Within rev-vdW-DF2 on r2SCAN+rVV10 geometries, one V atom on free-standing monolayer 1H-MoS2 with Nb in place of one Mo (remark: the same calculation in r2SCAN+rVV10 missed its lab check) is found to have an Eb at the lowest-energy site, relative to the free atom (positive = bound) of 3.83 eV, a transition-state energy for penetration relative to the free atom of -0.75 eV, a lowest-energy-site energy with respect to an adatom on the pristine monolayer of -1.17 eV and an energy at the through-sheet saddle point with respect to an adatom on the defect-free sheet of 1.91 eV.
Within r2SCAN on HSE06 geometries, N_{O}–Ga_{Zr} in monoclinic ZrO₂ in P2₁/c (charge -1, spin 1/2, on the O site with 3 Zr at a mean 2.09 Å, about C1 symmetry, nucleus: Ga with 5 O at 1.93 to 2.16 Å and 1 N at 1.98 Å, part of the defect, 1.98 Å from the atom with the most spin) (remark: this charge is never the stable one; the isotropic part lacks core polarization; in a test radical the isotropic part was over 25% off the all-electron value) is found to have a gallium-69 contact hyperfine constant of -159 MHz and a b(⁶⁹Ga) (axial hf term, A∥ = a + 2b) of 2.03 MHz.
Within r²SCAN, an O atom (neighbours Ga at 1.82 Å (which has 4 O), Ga at 2.04 Å (6 O), In at 2.17 Å (4 O); 4.14 Å from the defect) at an O vacancy holding one H (charge 0; as H on metal; the missing O was bonded to 2 In and 2 Zn; nearest metals Zn at 1.9 Å, In at 2.3 Å, In at 2.3 Å, Zn at 2.5 Å and Zn at 3.1 Å) in amorphous In-Ga-Zn-O (In:Ga:Zn = 3:1:1) (remark: a learned potential made the glass; it may ionize in a larger cell; this form is never the stable one in HSE06) is found to have a s-channel spin population in the atom's projector augmented-wave sphere of 0.009 electrons and a p-projected spin density integrated over the atomic PAW sphere of 0.054 electrons.
A free-standing [001] NW (diameter 1.27 nm) of TiAl in P4/mmm (indices of the four-atom cell, 32 atoms per repeat, as Al16Ti16, 300 K, current along the wire) was studied in r²SCAN (remark: not checked against measurements; magnetic here, unlike the bulk, perhaps spuriously), where its ballistic Landauer conductance equals 5.01 G₀, its ballistic conductance per unit area equals 0.307 ×10¹⁵ S/m², its ballistic G/A as a fraction of the bulk value equals 0.431, its relative conductivity σ/σ_bulk (constant-τ approximation, same τ for both) equals 0.321 and its ratio of majority-spin to total ballistic conductance equals 53 %.
The recoil ejection of HfF2 from the surface of (001)-oriented fluorinated monoclinic HfO₂ with 7.6 bridging F per nm² (kick along the outward normal to the group HfF2 as a whole with ligands that it shared with its neighbours, which has 4 Hf-O and 2 F-Hf bonds to the surface and whose Hf lies 1.13 Å below the highest atom, 1.06 nm² cell at 0 K, one trajectory after a recoil of 15.49 eV) was studied in r2SCAN molecular dynamics (remark: may be off, as the trajectory didn't conserve energy well), where its potential energy gain after 171.31 fs equals 10.55 eV, its potential energy gain after 219.21 fs equals 11.07 eV and its potential energy gain after 284.89 fs equals 10.72 eV.
cyclo[C(CH₃)(O)CHCHCHCH]* dissociating to (MeCp)* + O* on rhodium(100) was studied in rev-vdW-DF2 (remark: this method missed its lab check), where its intrinsic activation energy of the surface step, from the adsorbed reactant equals 0.68 eV.
atomic Cl adsorbed on Al-terminated Al3Ta(110) precovered with 17.2 Al per nm² (1.4 nm² cell) was studied in rev-vdW-DF2 (remark: this method missed its lab check on clean surfaces), where its adsorption energy (negative values indicate binding) equals -3.73 eV and its change in adsorption energy relative to the clean surface (positive = weaker binding) equals 0.16 eV.
A surface Si atom (bonded to H and 3 Si; 0.2 Å below the adsorbate-free surface's top heavy atom) beside reacted SiH2(NHtBu)2 (split into C8H21N2Si (on Si) and H (on Si)) on clean Si(100)-p(2×2) with buckled dimers (coverage 0.42 per nm²) was studied in PBEsol ΔSCF on r2SCAN+rVV10 geometries (remark: its lab check passed, but had no case like this; other products may be lower), where its Si 2p3/2 core-level binding energy (CLBE, from the surface's pre-adsorption vacuum level, aligned to one measured peak) equals 104.19 eV and its Si 2p3/2 binding energy shift relative to the substrate peak equals -0.15 eV.
Within PBEsol ΔSCF on r2SCAN+rVV10 geometries, a Br atom (bonded to Br) of intact adsorbed Br2 on clean α-Al₂O₃(0001) (coverage 0.73 per nm²) (remark: not checked against measurements; less sure, as electrons probably drifted into a level that the hole pulls down; a charge-transfer final state, so the main line may lie higher) is found to have a ΔBE(Br 3d5/2) vs. Br bonded to Br in Br₂(g) of -2.86 eV.
Within DD-r2SCAN + one-dimensional multiphonon theory with HSE06 coupling, Va_{C}–P_{C} in 4H-SiC (on the hexagonal site of C and the quasi-cubic site of C, net spin 0 μB at charge +1 and 1 μB at charge 0) (remark: one charge is never the lowest (negative U); from an extrapolated curve; other routes probably dominate; such values missed their lab check badly, and real capture can be far faster) is found to have an electron capture cross-section σn at room temperature via direct multiphonon emission, defect charge q = +1 before capture of 8.1e-17 cm².
Within harmonic transition-state theory on RPBE//rev-vdW-DF2, Si₂H₆* → SiH₃SiH₂* + H* on the Si-terminated NbSi₂(10-12) surface with 7.8 CH₃O/nm² preadsorbed (1.53 nm² cell) (remark: the surface itself rearranges; an adsorbed state may be short-lived; the barrier may be far too high, as the top wasn't joined to the reactant; no saddle, as the path falls straight to the products) is found to have a log10 kb (s⁻¹ per site, unit coverages) at 300 °C of 9.3.
The band of the bend of OH bonded to Si (the higher in wavenumber of 2 such; one mode per cell) at the reacting site after the step O-H* + HfCp2Cl2 → O-Hf(C5H5)2Cl* + HCl on low-cristobalite SiO₂(101) (single-silanol coverage: 4.9 nm⁻²) (1.6 nm² cell) was studied in r2SCAN+rVV10 (remark: not checked against measurements; the product may have lower forms), where its infrared intensity per cell for polarization perpendicular to the surface equals 2.5 km/mol.
Within LAK on r2SCAN geometries, a Zn atom (bonded to 4 O at 1.92 to 2.06 Å) in In-Zn-O in the amorphous phase (In:Zn at. ratio 1:1) (defect-free, quenched sample 6) (remark: such values missed their lab check; a learned potential made the glass) is found to have a QCC C_Q for Zn-67 of 21.5 MHz.
Ti-alloyed polar Pca2₁ Hf₀.₇₅Zr₀.₂₅O₂ with Ti on 3.12% of cation sites (stress-free, one quasi-random Hf23Zr8TiO64 cell, uniform polarization reversal with the polar and spacer layers swapping roles) was studied in LDA (remark: not checked against measurements; another path to the same state is lower), where its polarization switching barrier equals 129.0 meV per formula unit.
B diffusion along the (11-22)[1-100] symmetric tilt grain boundary in hcp Ru was studied in GGA-PBEsol (remark: the same calculation in r2SCAN missed its lab check), where its energy difference between substitutional B and the most stable state of B there equals 1.98 eV and its energy difference between interstitial B and the most stable state of B there equals 0.00 eV.
An O atom (bonded to 1 In and 3 Zn; 2.62 Å from the defect) at an O vacancy holding two H (charge +2; as one H on metal and a hydroxyl; the missing O was bonded to 3 In and 1 Zn; nearest metals In at 2.1 Å, In at 2.1 Å, Zn at 2.5 Å, In at 2.6 Å and Zn at 3.2 Å) in amorphous In-Ga-Zn-O (In:Ga:Zn = 2:1:3) was studied in HSE06 on r2SCAN geometries (remark: such values missed their lab check; a learned potential made the glass), where its C_Q(¹⁷O) equals 2.65 MHz.
Within r2SCAN+rVV10, nonpolar orthorhombic Pbcn Hf₀.₅Zr₀.₅O₂ co-doped with 3.12% La on the cation sublattice and 1.56% F on the anion sublattice (stress-free, one quasi-random Zr16Hf15LaO63F cell) (remark: not checked against measurements) is found to have a pseudocubic lattice parameter, shortest axis of 4.986 angstrom, a pseudocubic lattice parameter bpc, with apc ≤ bpc ≤ cpc of 5.213 angstrom and a longest pseudocubic axis of 5.688 angstrom.
Within r2SCAN+rVV10 on rev-vdW-DF2 geometries, an ordered monolayer of the thiol C6H6S (R-SH → RS* + ½ H2, R = phenyl) on bare Pd(111) (5.09 molecules per nm², 2 per cell) (remark: this kind of calculation missed its lab check; r2SCAN+rVV10's magnetism here may be an artefact; such changes were mostly too negative) is found to have a change in work function after coating (Δφ) of -2.19 eV.
InGaZnO₄ (space group R3m) with 6.25% W substitution on the Ga sublattice (7.7×10²⁰ cm⁻³) (crystal with Ga and Zn in separate layers, periodic array of neutral dopants, at the undoped r2SCAN lattice, site symmetry 3m, no spin-orbit coupling) was studied in TASK on r2SCAN geometries (remark: the same calculation in HSE06 missed its lab check; another form is close in energy, and other methods may prefer it), where its calculated change in the gap between the host-like VBM and CBM on doping equals 0.010 eV.
An N atom (bonded to 2 C and Si, and to Ti of the surface) of intact adsorbed SiH3(NMe2) on pristine TiN (100) facet (coverage 0.86 per nm²) was studied in RPBE ΔSCF on r2SCAN+rVV10 geometries (remark: not checked against measurements; the hole is probably overscreened in this small cell), where its core-level N 1s binding-energy shift (relative to N bonded to 2 C and Si in gaseous SiH3(NMe2), after adding the adsorbate-free surface's work function) equals -1.92 eV.
The etch step (*C)2(*CF)CF + HF(g) → (*C)(*CF)CF2 + *CH (HF breaking the C-C back bond) on diamond(100)-(2×1), with one F on each dimer atom (1.01 nm² cell) was studied in transition-state theory on RPBE//r2SCAN+rVV10 (remark: r2SCAN+rVV10 missed its lab check on barriers), where its decadic logarithm of the barrier-crossing frequency per vacant site in s⁻¹ from the gas at 1 Torr and 25 °C equals -124.9, its decadic logarithm of the barrier-crossing frequency per vacant site in s⁻¹ from the gas at 1 Torr and 250 °C equals -70.2 and its decadic logarithm of the barrier-crossing frequency per vacant site in s⁻¹ from the gas at 1 Torr and 600 °C equals -41.1.
Within ωB97X-D3(BJ), gaseous Hf(OMe)4(NMe3) (name: tetramethoxo(trimethylamine)hafnium) is found to have a shortest Hf–O bond length (central atom to ligand) of 1.940 angstrom, a longest center-to-ligand Hf–O distance of 1.983 angstrom, an internuclear separation R(Hf–N) of 2.433 angstrom, a minimum bond angle θ(N–Hf–O) of 82 degrees, a largest nitrogen–hafnium–oxygen bond angle of 180 degrees and a narrowest O–Hf–O angle of 98 degrees.
Al_{Sn}–Al_{Sn} in tetragonal rutile SnO₂ (charge 0, spin 1, about C1 symmetry) was studied in PBEsol on HSE06 geometries (remark: not a gapped ground state in this method), where its total aluminum spin population equals -0.02 electrons, its total oxygen spin population equals 2.05 electrons and its total tin spin population equals -0.04 electrons.
the reaction AlH3(N(CH3)3)* → AlH3* + N(CH3)3* on Mo(110) precovered with 14.3 Al per nm² (1.12 nm² cell) was studied in harmonic transition-state theory on r2SCAN+rVV10//rev-vdW-DF2 (remark: the same calculation in rev-vdW-DF2 missed its lab check on clean surfaces' barriers; may be too fast, as any rise to the separated fragments isn't counted), where its log10(kf/s⁻¹) at 200 °C equals 4.5, its log10(kf/s⁻¹) at 300 °C equals 6.1, its log10(kf/s⁻¹) at 400 °C equals 7.3 and its log10 of the reaction probability per gas-surface collision at 300 °C equals 0.0.